First-principles data

Task: estimate the HSE06 + SOC result for monoclinic BiAsSe3 (P21/m).
Answer: undoped Seebeck coefficient (third, 300 K) 19 μV/K, undoped Seebeck coefficient (third, 600 K) -105 μV/K and undoped Seebeck coefficient (third, 900 K) -91 μV/K

Task: estimate the r2SCAN result for CdAu2F8 (P4/mcc).
Answer: highest phonon frequency 642 cm-1, mean phonon frequency 268 cm-1, Debye temperature of the mean phonon frequency 513 K, widest phonon gap 229 cm-1, zero point energy 49.8 meV/atom and isochoric specific heat at 298 K 0.350 J/(g K)